| Crystal | Space group | System | Theory | Remark | Result |
|---|---|---|---|---|---|
| tetragonal Ni₂NbGe₂ | I4/mmm | - | PBEsol | - | near-Fermi-level density of states (DOS, window half-width ≈ 0.2 eV) 0.646 states/eV per atom; G_H 56.10 GPa; Hill-averaged Young's modulus 152.8 GPa; elastic tensor component C11 223.3 GPa; elastic tensor component C12 165.5 GPa; elastic tensor component C13 152.9 GPa |
| tetragonal SrAgAl₃Ga₃ | P4mm | -0.5% biaxial strain in the (100) plane | optB88-vdW | doubtful | near-Fermi-level density of states (DOS, window half-width ≈ 0.2 eV) 0.236 states/eV per atom |
| monoclinic Zr₄NiPdP₂ | Pm | - | OFR2 | - | near-Fermi-level density of states (DOS, window half-width ≈ 0.2 eV) 0.670 states/eV per atom |
| rhombohedral Ca₂Ir₃Sn | R3̄m | - | rMS-RPBEl | - | near-Fermi-level density of states (DOS, window half-width ≈ 0.2 eV) 0.891 states/eV per atom |
| Ti2MoSe2Te4 | P3m1 | - | r²SCAN+rVV10 | - | near-Fermi-level density of states (DOS, window half-width ≈ 0.2 eV) 0.245 states/eV per atom |
| cubic TiReCo₄ | F4̄3m | - | r2SCAN | - | near-Fermi-level density of states (DOS, window half-width ≈ 0.2 eV) 0.989 states/eV per atom; maximum atom-resolved spin moment 1.733 Bohr magnetons |
| trigonal Ti₂W₇ | P3̄m1 | +3.6% uniaxial strain along [1-100] | MS0 | - | near-Fermi-level density of states (DOS, window half-width ≈ 0.2 eV) 0.641 states/eV per atom |
| orthorhombic Ru₅Si₃ | Cmmm | - | r2SCAN | - | near-Fermi-level density of states (DOS, window half-width ≈ 0.2 eV) 0.592 states/eV per atom; spin polarization around the Fermi energy -36.08 %; maximum atom-resolved spin moment 1.005 Bohr magnetons |
| W3B4 | Immm | - | HISS+SOC | - | near-Fermi-level density of states (DOS, window half-width ≈ 0.2 eV) 0.291 states/eV per atom |
| orthorhombic SrAuSn₂ | Cmcm | +1% uniaxial strain along [100] | vdW-DF3-opt1 | - | near-Fermi-level density of states (DOS, window half-width ≈ 0.2 eV) 0.360 states/eV per atom |
| orthorhombic ordered Hf₀.₅Ti₀.₅Si₂ | F222 | -2.4% biaxial strain in the (001) plane | PBEsol | - | near-Fermi-level density of states (DOS, window half-width ≈ 0.2 eV) 0.340 states/eV per atom; average in-plane stress (σ_xx + σ_yy)/2 (tensile > 0) -9.647 GPa |
| tetragonal WCrPd₄ | P4/mmm | on the lattice of WMoPd4 | PBEsol+SOC | - | near-Fermi-level density of states (DOS, window half-width ≈ 0.2 eV) 0.997 states/eV per atom |